First-principles data

Formula; Theory; Remark; Optical dielectric constant
a-In-La-O with an In:La atomic ratio of 5:1; DD-PBE0; "a learned potential made the glass; not checked against measurements"; 4.08